MnZn2Al (P4/mmm) by DFT (r2SCAN) -> CIE L* 80, color coordinate a* -3, CIE 1976 b* coordinate 6, C* (CIELAB color) 6
Sc2TaAg (P4/mmm) by DFT (r2SCAN) -> CIE L* 80, color coordinate a* -3, CIE 1976 b* coordinate 7, C* (CIELAB color) 7
ZrIr5 (Cmmm) by DFT (r2SCAN) -> CIE L* 84, color coordinate a* 1, CIE 1976 b* coordinate 3, C* (CIELAB color) 3
ordered Mg0.25Zn0.75Ag (Pmm2) by DFT (r2SCAN) -> CIE L* 85, color coordinate a* 4, CIE 1976 b* coordinate 1, C* (CIELAB color) 5